Computed values

Formula & Space group & Method & Calculated energy band gap [eV] \\
\hline
Ti$_{2}$AlSb$_{3}$ & P-4m2 & optB86b-vdW+SOC & 0.00 \\
KHBrI & P1 & HSE06 & 4.79 \\